{"compound": "thallium tetrafluoroaluminate", "space_group": "I4/mcm, #140", "system": "holes in the valence band", "method": "HSE06 with spin–orbit coupling", "S at carrier concentration 1e+18 cm⁻³ and T = 600 K [μV K⁻¹]": 779, "S at carrier concentration 1e+19 cm⁻³ and T = 600 K [μV K⁻¹]": 581, "S at carrier concentration 1e+20 cm⁻³ and T = 600 K [μV K⁻¹]": 383, "S at carrier concentration 1e+21 cm⁻³ and T = 600 K [μV K⁻¹]": 186}
{"compound": "CuPt-ordered GaAlAs2", "space_group": "R3m", "system": "holes", "method": "r2SCAN with spin–orbit coupling", "S at carrier concentration 1e+18 cm⁻³ and T = 600 K [μV K⁻¹]": 580, "S at carrier concentration 1e+19 cm⁻³ and T = 600 K [μV K⁻¹]": 384, "S at carrier concentration 1e+20 cm⁻³ and T = 600 K [μV K⁻¹]": 204, "S at carrier concentration 1e+21 cm⁻³ and T = 600 K [μV K⁻¹]": 84}
{"compound": "AgCa₂O₆Ta", "space_group": "P2₁/m, #11", "system": "electron transport", "method": "r2SCAN with spin–orbit coupling", "remark": "The undoped crystal's own electrons and holes change the coefficient by 10 μV/K or more up to 10¹⁸ per cm³ at 600 K and up to 10¹⁹ at 900 K, and the second set's often at heavier doping and lower temperature too. Those values hang on the gap, and on giving electrons and holes the same relaxation time. r2SCAN usually makes a gap too narrow. HSE06 gives these bands a gap of 1.67 eV", "S at carrier concentration 1e+18 cm⁻³ and T = 600 K [μV K⁻¹]": -647, "S at carrier concentration 1e+19 cm⁻³ and T = 600 K [μV K⁻¹]": -482, "S at carrier concentration 1e+20 cm⁻³ and T = 600 K [μV K⁻¹]": -289, "S at carrier concentration 1e+21 cm⁻³ and T = 600 K [μV K⁻¹]": -125}
{"compound": "Pb2PdCl6", "space_group": "P21/c", "system": "holes", "method": "r2SCAN with spin–orbit coupling", "S at carrier concentration 1e+18 cm⁻³ and T = 600 K [μV K⁻¹]": 749, "S at carrier concentration 1e+19 cm⁻³ and T = 600 K [μV K⁻¹]": 551, "S at carrier concentration 1e+20 cm⁻³ and T = 600 K [μV K⁻¹]": 352, "S at carrier concentration 1e+21 cm⁻³ and T = 600 K [μV K⁻¹]": 150}
{"compound": "Na₂O₁₀Te₂U", "space_group": "C2/m, #12", "system": "holes in the valence band", "method": "HSE06 with spin–orbit coupling", "remark": "The holes are so heavy that they may hop rather than move in bands, which the calculation assumes", "S at carrier concentration 1e+18 cm⁻³ and T = 600 K [μV K⁻¹]": 853, "S at carrier concentration 1e+19 cm⁻³ and T = 600 K [μV K⁻¹]": 654, "S at carrier concentration 1e+20 cm⁻³ and T = 600 K [μV K⁻¹]": 456, "S at carrier concentration 1e+21 cm⁻³ and T = 600 K [μV K⁻¹]": 257}
{"compound": "Sr4V2O9", "space_group": "P-3c1", "system": "holes", "method": "HSE06 with spin–orbit coupling", "remark": "The holes are so heavy that they may hop rather than move in bands, which the calculation assumes", "S at carrier concentration 1e+18 cm⁻³ and T = 600 K [μV K⁻¹]": 863, "S at carrier concentration 1e+19 cm⁻³ and T = 600 K [μV K⁻¹]": 664, "S at carrier concentration 1e+20 cm⁻³ and T = 600 K [μV K⁻¹]": 466, "S at carrier concentration 1e+21 cm⁻³ and T = 600 K [μV K⁻¹]": 264}
{"compound": "matlockite (lead fluorochloride)", "system": "holes in the valence band", "method": "HSE06 with spin–orbit coupling", "S at carrier concentration 1e+18 cm⁻³ and T = 600 K [μV K⁻¹]": 755, "S at carrier concentration 1e+19 cm⁻³ and T = 600 K [μV K⁻¹]": 557, "S at carrier concentration 1e+20 cm⁻³ and T = 600 K [μV K⁻¹]": 359, "S at carrier concentration 1e+21 cm⁻³ and T = 600 K [μV K⁻¹]": 167}
{"compound": "MgNaSb", "space_group": "P4/nmm, #129", "system": "holes in the valence band", "method": "HSE06 with spin–orbit coupling", "S at carrier concentration 1e+18 cm⁻³ and T = 600 K [μV K⁻¹]": 604, "S at carrier concentration 1e+19 cm⁻³ and T = 600 K [μV K⁻¹]": 410, "S at carrier concentration 1e+20 cm⁻³ and T = 600 K [μV K⁻¹]": 239, "S at carrier concentration 1e+21 cm⁻³ and T = 600 K [μV K⁻¹]": 100}
{"compound": "BeCN2", "space_group": "I-42d", "system": "electrons", "method": "r2SCAN with spin–orbit coupling", "S at carrier concentration 1e+18 cm⁻³ and T = 600 K [μV K⁻¹]": -648, "S at carrier concentration 1e+19 cm⁻³ and T = 600 K [μV K⁻¹]": -450, "S at carrier concentration 1e+20 cm⁻³ and T = 600 K [μV K⁻¹]": -259, "S at carrier concentration 1e+21 cm⁻³ and T = 600 K [μV K⁻¹]": -110}
{"compound": "cubic BaTiO3", "space_group": "Pm-3m", "system": "electrons", "method": "r2SCAN with spin–orbit coupling", "S at carrier concentration 1e+18 cm⁻³ and T = 600 K [μV K⁻¹]": -717, "S at carrier concentration 1e+19 cm⁻³ and T = 600 K [μV K⁻¹]": -519, "S at carrier concentration 1e+20 cm⁻³ and T = 600 K [μV K⁻¹]": -323, "S at carrier concentration 1e+21 cm⁻³ and T = 600 K [μV K⁻¹]": -142}
{"compound": "calcium borophosphate", "space_group": "P3₁21, #152", "system": "holes in the valence band", "method": "HSE06 with spin–orbit coupling", "S at carrier concentration 1e+18 cm⁻³ and T = 600 K [μV K⁻¹]": 724, "S at carrier concentration 1e+19 cm⁻³ and T = 600 K [μV K⁻¹]": 525, "S at carrier concentration 1e+20 cm⁻³ and T = 600 K [μV K⁻¹]": 327, "S at carrier concentration 1e+21 cm⁻³ and T = 600 K [μV K⁻¹]": 126}
{"compound": "columbite magnesium metaniobate", "system": "electron transport", "method": "r2SCAN with spin–orbit coupling", "remark": "The electrons are so heavy that they may hop rather than move in bands, which the calculation assumes", "S at carrier concentration 1e+18 cm⁻³ and T = 600 K [μV K⁻¹]": -831, "S at carrier concentration 1e+19 cm⁻³ and T = 600 K [μV K⁻¹]": -632, "S at carrier concentration 1e+20 cm⁻³ and T = 600 K [μV K⁻¹]": -434, "S at carrier concentration 1e+21 cm⁻³ and T = 600 K [μV K⁻¹]": -237}
{"compound": "strontium hydroxide chloride", "space_group": "P6₃mc, #186", "system": "holes in the valence band", "method": "HSE06 with spin–orbit coupling", "remark": "The holes are so heavy that they may hop rather than move in bands, which the calculation assumes", "S at carrier concentration 1e+18 cm⁻³ and T = 600 K [μV K⁻¹]": 863, "S at carrier concentration 1e+19 cm⁻³ and T = 600 K [μV K⁻¹]": 665, "S at carrier concentration 1e+20 cm⁻³ and T = 600 K [μV K⁻¹]": 467, "S at carrier concentration 1e+21 cm⁻³ and T = 600 K [μV K⁻¹]": 274}
{"compound": "Ba₃O₇Sr₄", "space_group": "Immm, #71", "system": "electron transport", "method": "r2SCAN with spin–orbit coupling", "S at carrier concentration 1e+18 cm⁻³ and T = 600 K [μV K⁻¹]": -600, "S at carrier concentration 1e+19 cm⁻³ and T = 600 K [μV K⁻¹]": -402, "S at carrier concentration 1e+20 cm⁻³ and T = 600 K [μV K⁻¹]": -210, "S at carrier concentration 1e+21 cm⁻³ and T = 600 K [μV K⁻¹]": -68}
{"compound": "CuK₂P", "space_group": "Cmcm, #63", "system": "holes in the valence band", "method": "r2SCAN with spin–orbit coupling", "remark": "The undoped crystal's own electrons and holes change the coefficient by 10 μV/K or more up to 10¹⁸ per cm³ at 900 K, and the second set's often at heavier doping and lower temperature too. Those values hang on the gap, and on giving electrons and holes the same relaxation time. r2SCAN usually makes a gap too narrow. HSE06 gives these bands a gap of 1.88 eV", "S at carrier concentration 1e+18 cm⁻³ and T = 600 K [μV K⁻¹]": 765, "S at carrier concentration 1e+19 cm⁻³ and T = 600 K [μV K⁻¹]": 567, "S at carrier concentration 1e+20 cm⁻³ and T = 600 K [μV K⁻¹]": 371, "S at carrier concentration 1e+21 cm⁻³ and T = 600 K [μV K⁻¹]": 186}
{"compound": "Zn2GeSiN4", "space_group": "P21", "system": "electrons", "method": "r2SCAN with spin–orbit coupling", "S at carrier concentration 1e+18 cm⁻³ and T = 600 K [μV K⁻¹]": -417, "S at carrier concentration 1e+19 cm⁻³ and T = 600 K [μV K⁻¹]": -226, "S at carrier concentration 1e+20 cm⁻³ and T = 600 K [μV K⁻¹]": -78}